According to r2SCAN+D3(BJ), substitutional tellurium on the bromine site (TeBr) in AuSe<sub>6</sub>Br<sub>2</sub> in P-1, #2 (1 in every 6 substituted) has a lattice constant a of 4.395 Å, a lattice constant b of 7.698 Å, a lattice constant c of 7.988 Å, a mean distance from the doped site to its nearest neighbour of 2.654 Å and a change in volume per atom of 0.948 %.
At the HSE06 level, ordered Mg<sub>0.4</sub>Zn<sub>0.6</sub>Te in I-4m2, #119 shows a lattice constant a of 4.423 Å, a lattice constant c of 31.56 Å, a density of 4.747 g/cm³, a mean distance to the nearest neighbour of 2.697 Å and a shortest distance between two atoms of 2.676 Å.
According to r²SCAN, Ru<sub>3</sub>NiAl<sub>6</sub> in Amm2, #38 has a lattice constant a of 4.316 Å, a lattice constant b of 4.317 Å, a lattice constant c of 14.30 Å, a density of 6.529 g/cm³, a mean distance to the nearest neighbour of 2.521 Å and a shortest distance between two atoms of 2.491 Å.
At the PBEsol level, Hf<sub>3</sub>Zr<sub>2</sub>Ti<sub>2</sub>N<sub>7</sub> in C2/m, #12 shows a lattice constant a of 9.938 Å, a lattice constant b of 4.455 Å, a lattice constant c of 7.025 Å and a β of the conventional cell of 98.17 °.
At the r²SCAN level, Fe3CoPt4 in P4/mmm shows a lattice constant a of 2.715 Å, a lattice constant c of 14.95 Å, a density of 15.17 g/cm³, a mean distance to the nearest neighbour of 2.675 Å and a shortest distance between two atoms of 2.659 Å.
According to r²SCAN, substitutional selenium on the phosphorus site (SeP) (site 1 of 3) in ordered In<sub>0.6</sub>Ga<sub>0.4</sub>P in C2, #5 (1 in every 15 substituted) has a lattice constant a of 12.79 Å, a lattice constant b of 5.746 Å, a lattice constant c of 9.111 Å, a mean distance from the doped site to its 4 nearest neighbours of 2.644 Å and a change in volume per atom of 1.871 %.
According to r²SCAN, Au<sub>2</sub>CuZrTe<sub>4</sub> in Fmm2, #42 (remark: doubtful: the k-mesh, or the interpolation on it, may be too coarse) has a lattice constant a of 8.831 Å and a lattice constant b of 8.875 Å.
At the r²SCAN level, La substituting for Ba in Ba2BiI in R-3m (1 in 14) shows a lattice constant a of 5.094 Å, a lattice constant c of 24.65 Å, a mean distance from the doped site to its 6 nearest neighbours of 3.448 Å and a change in volume per atom of -2.820 %.
At the r²SCAN level, AuBiOSe in Cmme shows a lattice constant a of 5.667 Å, a lattice constant b of 5.708 Å, a lattice constant c of 9.724 Å, a density of 10.58 g/cm³, a mean distance to the nearest neighbour of 2.436 Å and a mean distance from Se to its 2 nearest neighbours of 2.514 Å.
At the r²SCAN level, substitutional indium on the zinc site (InZn) in Au<sub>7</sub>Zn in Fm-3m, #225 (1 in every 4 substituted) shows a lattice constant a of 8.215 Å, a mean distance from the doped site to its 12 nearest neighbours of 2.960 Å and a change in volume per atom of 1.050 %.
At the HSE06 level, CsFeS<sub>2</sub>O<sub>8</sub> in P-3, #147 (remark: not the ground state) shows a lattice constant a of 4.947 Å and a lattice constant c of 8.946 Å.
At the r²SCAN level, LaFeCN in P4/nmm, #129 shows a lattice constant a of 3.615 Å, a lattice constant c of 7.453 Å, a density of 7.527 g/cm³, a mean distance to the nearest neighbour of 1.887 Å and a mean distance from Fe to its 4 nearest neighbours of 2.061 Å.
According to r²SCAN, NbAu<sub>2</sub>Ag in P4/mmm, #123 has a lattice constant a of 2.900 Å, a lattice constant c of 8.259 Å, a density of 14.22 g/cm³, a mean distance to the nearest neighbour of 2.888 Å and a shortest distance between two atoms of 2.884 Å.
According to r²SCAN, substitutional bromine on the tellurium site (BrTe) in CdHg<sub>2</sub>Se<sub>2</sub>Te in Cm, #8 (1 in every 6 substituted) has a lattice constant a of 7.767 Å, a lattice constant b of 13.43 Å, a lattice constant c of 7.274 Å, a mean distance from the doped site to its 4 nearest neighbours of 3.071 Å and a change in volume per atom of 0.967 %.
At the PBEsol level, a sheet of TaPdNiTe<sub>3</sub> shows a lattice constant a of 3.670 Å, a lattice constant b of 10.94 Å and a height between the outermost atoms of 4.021 Å.
At the r²SCAN level, Ni9SiSb2 in P4/mmm shows a lattice constant a of 3.631 Å and a lattice constant c of 10.79 Å.
At the r²SCAN level, substitutional gallium on the aluminum site (GaAl) in Y<sub>3</sub>CuAl<sub>3</sub>Si<sub>2</sub> in P31m, #157 (1 in every 9 substituted) shows a lattice constant a of 6.914 Å, a lattice constant c of 4.166 Å, a mean distance from the doped site to its 6 nearest neighbours of 2.749 Å and a change in volume per atom of -0.070 %.
According to PBEsol, Sn<sub>2</sub>HgBi<sub>2</sub> in P-1, #2 has a lattice constant a of 4.621 Å, a lattice constant b of 5.317 Å, a lattice constant c of 6.586 Å, a density of 10.06 g/cm³, a mean distance to the nearest neighbour of 3.068 Å and a shortest distance between two atoms of 3.065 Å.
At the PBEsol level, substitutional iron on the manganese site (FeMn) in MnNi<sub>6</sub>Ga in P4/mmm, #123 (1 in every 4 substituted) shows a lattice constant a of 3.522 Å, a lattice constant c of 6.986 Å, a mean distance from the doped site to its 12 nearest neighbours of 2.465 Å and a change in volume per atom of -0.155 %.
At the r²SCAN level, Sn7Si9 in Cm shows a lattice constant a of 7.270 Å, a lattice constant b of 4.197 Å and a lattice constant c of 27.63 Å.
According to PBEsol, substitutional aluminum on the iron site (AlFe) (next to 8 Fe) in Fe<sub>9</sub>PtNi<sub>2</sub> in P4/mmm, #123 (1 in every 18 substituted) has a lattice constant a of 3.540 Å, a lattice constant c of 10.83 Å, a mean distance from the doped site to its 8 nearest neighbours of 2.515 Å and a change in volume per atom of -2.200 %.
At the r²SCAN level, substitutional tantalum on the niobium site (TaNb) (next to 8 Nb) in Nb<sub>9</sub>Mo<sub>7</sub> in Pm-3m, #221 (1 in every 18 substituted) shows a lattice constant a of 6.455 Å, a mean distance from the doped site to its 8 nearest neighbours of 2.820 Å and a change in volume per atom of 0.010 %.
At the r²SCAN level, SbRh<sub>3</sub> in Pm-3m, #221 shows a lattice constant a of 3.929 Å, a density of 11.79 g/cm³, a mean distance to the nearest neighbour of 2.778 Å and a mean distance from Sb to its 12 nearest neighbours of 2.778 Å.
At the r²SCAN level, substitutional ruthenium on the vanadium site (Ru<sub>V</sub>) (7-fold site) in V<sub>5</sub>S<sub>4</sub> in I4/m, #87 (20% Ru doping) shows a lattice constant a of 8.863 Å, a lattice constant c of 3.272 Å, a mean distance from the doped site to its 7 nearest neighbours of 2.487 Å and a change in volume per atom of 1.708 %.
According to r²SCAN, substitutional indium on the silicon site (InSi) (site 5 of 7) in 21R-carborundum (3.57% In doping) has a lattice constant a of 3.093 Å, a lattice constant c of 53.30 Å, a mean distance from the doped site to its 4 nearest neighbours of 2.118 Å and a change in volume per atom of 1.768 %.
According to r²SCAN, Sn substituting for In in Y3Rh3In2 in P63/mcm (1 in 8) has a lattice constant a of 8.154 Å, a lattice constant c of 5.892 Å, a mean distance from the doped site to its 8 nearest neighbours of 2.902 Å and a change in volume per atom of -0.022 %.
According to r²SCAN, substitutional sulfur on the selenium site (SSe) (site 1 of 2) in Pd<sub>3</sub>NiSe<sub>6</sub> in R3, #146 (1 in every 24 substituted) has a lattice constant a of 6.385 Å, a lattice constant c of 16.56 Å, a mean distance from the doped site to its 4 nearest neighbours of 2.436 Å and a change in volume per atom of -0.582 %.
At the r²SCAN level, Ag substituting for Cd in Mg2CdZnO4 in I-42m (1 in 8) shows a lattice constant a of 4.699 Å, a lattice constant c of 9.271 Å, a mean distance from the doped site to its 4 nearest neighbours of 2.229 Å and a change in volume per atom of -0.049 %.
According to PBEsol, CoNiGeSi in Pmm2, #25 has a lattice constant a of 2.970 Å, a lattice constant b of 3.347 Å, a lattice constant c of 4.760 Å, a density of 7.664 g/cm³, a mean distance to the nearest neighbour of 2.355 Å and a shortest distance between two atoms of 2.332 Å.
According to rVV10, ordered Sb<sub>2</sub>S<sub>1.5</sub>Se<sub>0.5</sub>Te in R3m, #160 has a lattice constant a of 4.137 Å and a lattice constant c of 57.45 Å.
According to r²SCAN, Sc<sub>3</sub>GeS<sub>2</sub> in Immm, #71 has a lattice constant a of 3.758 Å, a lattice constant b of 5.318 Å, a lattice constant c of 11.32 Å, a density of 3.989 g/cm³, a mean distance to the nearest neighbour of 2.659 Å and a shortest distance between two atoms of 2.659 Å.
At the r²SCAN level, substitutional indium on the tin site (InSn) (site 2 of 3) in ordered Sn<sub>0.3</sub>Ge<sub>0.1</sub>Si<sub>0.6</sub> in R3m, #160 (1 in every 12 substituted) shows a lattice constant a of 4.090 Å, a lattice constant c of 50.70 Å, a mean distance from the doped site to its 4 nearest neighbours of 2.556 Å and a change in volume per atom of -0.166 %.